DFT results

| Formula | Symmetry | Case | Theory | Result | expt. |
|---|---|---|---|---|---|
| hexagonal K3Sb | - | under an applied pressure of 3 GPa | vdW-DF-cx | lowest optical phonon frequency at Γ (imaginary shown as negative) 20.61 cm^-1 | - |
| O3 Si1 Zn1 | R3c | - | PET-OMat-S (machine-learned potential) | lowest optical phonon frequency at Γ (imaginary shown as negative) 105.0 cm^-1 | - |
| ordered PbS0.4Se0.6 | R-3m | - | PET-OMat-S (machine-learned potential) | lowest optical phonon frequency at Γ (imaginary shown as negative) 22.77 cm^-1 | - |
| ordered IrGe0.25Si0.75 | R3 | - | MACE-MPA-0 (machine-learned potential) | lowest optical phonon frequency at Γ (imaginary shown as negative) 94.61 cm^-1 | - |
| tetragonal PbTiO3 | P4mm | (100) in-plane biaxial strain of +1.5%, no out-of-plane cell relaxation | WC | lowest optical phonon frequency at Γ (imaginary shown as negative) 65.81 cm^-1 | - |
| ZnSnN2 | R-3m | - | DFT-PBEsol | lowest optical phonon frequency at Γ (imaginary shown as negative) 69.26 cm^-1 | - |
| ordered W0.5Mo0.5N | P-6m2 | - | DFT-PBE | lowest optical phonon frequency at Γ (imaginary shown as negative) 107.4 cm^-1 | - |
| Ag2 Br1 H1 | P4/nmm | - | DFT-PBE | lowest optical phonon frequency at Γ (imaginary shown as negative) -408.5 cm^-1 | - |
| Hf1 O6 Sn2 Ti1 | Amm2 | - | DFT-PBEsol | lowest optical phonon frequency at Γ (imaginary shown as negative) -99.62 cm^-1 | - |
| Ge1 Hf2 Si1 V2 | P4mm | - | SevenNet-l3i5 (machine-learned potential) | lowest optical phonon frequency at Γ (imaginary shown as negative) 85.72 cm^-1 | - |
| GaAlBi2 | P-4m2 | +2% uniaxial strain along [001] | DFT-PBE | lowest optical phonon frequency at Γ (imaginary shown as negative) 35.63 cm^-1 | - |
| α-LiAlO2 | R-3m | - | DFT-PBE | lowest optical phonon frequency at Γ (imaginary shown as negative) 229.8 cm^-1 | - |
| Pt2BeAg | Fm-3m | - | SevenNet-0 (machine-learned potential) | lowest optical phonon frequency at Γ (imaginary shown as negative) 76.71 cm^-1 | - |
| Al1 Ga2 N3 | P3m1 | (0001) in-plane biaxial strain of +3%, no out-of-plane cell relaxation | PET-MAD-S 1.6 (machine-learned potential) | lowest optical phonon frequency at Γ (imaginary shown as negative) 129.2 cm^-1 | - |
| Ga4TeSe2S | P3m1 | - | PET-MAD-S 1.6+D3(BJ) (machine-learned potential) | lowest optical phonon frequency at Γ (imaginary shown as negative) 20.84 cm^-1 | - |
| orthorhombic Ag2SO4 | - | - | PBE+D3(BJ) | lowest optical phonon frequency at Γ (imaginary shown as negative) 21.35 cm^-1; mean electronic dielectric constant ε_∞ 3.620; n_∞ (orientational average) 1.903 | refractive index 1.758 |